DFT results

According to a collision-limit estimate on ωB97M-V//PBE0-D3(BJ), the gas-phase reaction W(CO)5(N2) → W(CO)4(N2) + CO (remark: not checked against measurements) has a log10 of an upper bound on the high-pressure rate constant in s⁻¹ at 200 °C of -1.1, a log10 of an upper bound on the high-pressure rate constant in s⁻¹ at 300 °C of 2.3 and a log10 of an upper bound on the high-pressure rate constant in s⁻¹ at 400 °C of 4.7.
According to a collision-limit estimate on ωB97M(2)//PBE0-D3(BJ), the gas-phase reaction SiMe3(OSiH3) → SiMe3 + OSiH3 (remark: not checked against measurements) has a log10 of an upper bound on the high-pressure rate constant in s⁻¹ at 200 °C of -44.7, a log10 of an upper bound on the high-pressure rate constant in s⁻¹ at 300 °C of -33.6 and a log10 of an upper bound on the high-pressure rate constant in s⁻¹ at 400 °C of -25.8.
At the a collision-limit estimate on CCSD(T)//PBE0-D3(BJ) level, the gas-phase reaction S(OtBu)2 → S(OtBu) + OtBu (remark: not checked against measurements) shows a log10 of an upper bound on the high-pressure rate constant in s⁻¹ at 200 °C of -9.7, a log10 of an upper bound on the high-pressure rate constant in s⁻¹ at 300 °C of -4.4 and a log10 of an upper bound on the high-pressure rate constant in s⁻¹ at 400 °C of -0.7.
According to a collision-limit estimate on CCSD(T)//PBE0-D3(BJ), the gas-phase reaction HfCp2(OMe)2 → HfCp2(OMe) + OMe (remark: not checked against measurements) has a log10 of an upper bound on the high-pressure rate constant in s⁻¹ at 200 °C of -28.1, a log10 of an upper bound on the high-pressure rate constant in s⁻¹ at 300 °C of -19.9 and a log10 of an upper bound on the high-pressure rate constant in s⁻¹ at 400 °C of -14.1.
At the a collision-limit estimate on r2SCAN-D4//PBE0-D3(BJ) level, the gas-phase reaction BMe2(OCH2CF3) → BMe2 + OCH2CF3 (remark: not checked against measurements) shows a log10 of an upper bound on the high-pressure rate constant in s⁻¹ at 200 °C of -39.3, a log10 of an upper bound on the high-pressure rate constant in s⁻¹ at 300 °C of -28.8 and a log10 of an upper bound on the high-pressure rate constant in s⁻¹ at 400 °C of -21.5.
At the a collision-limit estimate on ωB97M(2)//PBE0-D3(BJ) level, the gas-phase reaction Pd(dmp)2 → Pd(dmp) + dmp (dmp: 3-dimethylaminopropyl) (remark: not checked against measurements) shows a log10 of an upper bound on the high-pressure rate constant in s⁻¹ at 200 °C of -17.2, a log10 of an upper bound on the high-pressure rate constant in s⁻¹ at 300 °C of -10.2 and a log10 of an upper bound on the high-pressure rate constant in s⁻¹ at 400 °C of -5.3.
At the a collision-limit estimate on r2SCAN-D4//PBE0-D3(BJ) level, the gas-phase reaction Cu(OH) → Cu + OH (remark: not checked against measurements) shows a log10 of an upper bound on the high-pressure rate constant in s⁻¹ at 200 °C of -19.2, a log10 of an upper bound on the high-pressure rate constant in s⁻¹ at 300 °C of -13.1 and a log10 of an upper bound on the high-pressure rate constant in s⁻¹ at 400 °C of -8.9.
According to a collision-limit estimate on ωB97M-V//PBE0-D3(BJ), the gas-phase reaction ScCl3(NMe3) → ScCl3 + NMe3 (remark: not checked against measurements) has a log10 of an upper bound on the high-pressure rate constant in s⁻¹ at 200 °C of -1.0, a log10 of an upper bound on the high-pressure rate constant in s⁻¹ at 300 °C of 2.4 and a log10 of an upper bound on the high-pressure rate constant in s⁻¹ at 400 °C of 4.7.
At the a collision-limit estimate on PBE0-D3(BJ) level, the gas-phase reaction GaBr3(PH3) → GaBr3 + PH3 (remark: not checked against measurements) shows a log10 of an upper bound on the high-pressure rate constant in s⁻¹ at 200 °C of 9.7, a log10 of an upper bound on the high-pressure rate constant in s⁻¹ at 300 °C of 11.0 and a log10 of an upper bound on the high-pressure rate constant in s⁻¹ at 400 °C of 11.9.
At the a collision-limit estimate on ωB97M-V//PBE0-D3(BJ) level, the gas-phase reaction Ge(OEt)4 → Ge(OEt)3 + OEt (remark: not checked against measurements) shows a log10 of an upper bound on the high-pressure rate constant in s⁻¹ at 200 °C of -20.4, a log10 of an upper bound on the high-pressure rate constant in s⁻¹ at 300 °C of -13.1 and a log10 of an upper bound on the high-pressure rate constant in s⁻¹ at 400 °C of -8.0.
At the a collision-limit estimate on r2SCAN-D4//PBE0-D3(BJ) level, the gas-phase reaction Nb(NtBu)I3 → Nb(NtBu)I2 + I (remark: not checked against measurements) shows a log10 of an upper bound on the high-pressure rate constant in s⁻¹ at 200 °C of -15.7, a log10 of an upper bound on the high-pressure rate constant in s⁻¹ at 300 °C of -9.7 and a log10 of an upper bound on the high-pressure rate constant in s⁻¹ at 400 °C of -5.6.
At the a collision-limit estimate on r2SCAN-D4//PBE0-D3(BJ) level, the gas-phase reaction RuO3 → RuO2 + O (remark: not checked against measurements) shows a log10 of an upper bound on the high-pressure rate constant in s⁻¹ at 200 °C of -35.7, a log10 of an upper bound on the high-pressure rate constant in s⁻¹ at 300 °C of -26.4 and a log10 of an upper bound on the high-pressure rate constant in s⁻¹ at 400 °C of -19.9.
At the a collision-limit estimate on ωB97M(2)//PBE0-D3(BJ) level, the gas-phase reaction ZrCp2Cl2 → ZrCpCl2 + Cp (remark: not checked against measurements) shows a log10 of an upper bound on the high-pressure rate constant in s⁻¹ at 200 °C of -21.2, a log10 of an upper bound on the high-pressure rate constant in s⁻¹ at 300 °C of -13.8 and a log10 of an upper bound on the high-pressure rate constant in s⁻¹ at 400 °C of -8.7.
At the a collision-limit estimate on ωB97M(2)//PBE0-D3(BJ) level, the gas-phase reaction InCpMe2 → InMe2 + Cp (remark: not checked against measurements) shows a log10 of an upper bound on the high-pressure rate constant in s⁻¹ at 200 °C of -9.3, a log10 of an upper bound on the high-pressure rate constant in s⁻¹ at 300 °C of -4.2 and a log10 of an upper bound on the high-pressure rate constant in s⁻¹ at 400 °C of -0.7.
According to a collision-limit estimate on ωB97M-V//PBE0-D3(BJ), the gas-phase reaction SBr → S + Br (remark: not checked against measurements) has a log10 of an upper bound on the high-pressure rate constant in s⁻¹ at 200 °C of -11.6, a log10 of an upper bound on the high-pressure rate constant in s⁻¹ at 300 °C of -7.0 and a log10 of an upper bound on the high-pressure rate constant in s⁻¹ at 400 °C of -3.7.
At the a collision-limit estimate on CCSD(T)//PBE0-D3(BJ) level, the gas-phase reaction MoOBr3 → MoBr3 + O (remark: not checked against measurements) shows a log10 of an upper bound on the high-pressure rate constant in s⁻¹ at 200 °C of -48.5, a log10 of an upper bound on the high-pressure rate constant in s⁻¹ at 300 °C of -37.1 and a log10 of an upper bound on the high-pressure rate constant in s⁻¹ at 400 °C of -29.1.